DFT results

Ag4Au4Ca2SrBa in C2/m / DFT (PBEsol) / volume: 24 Å³/atom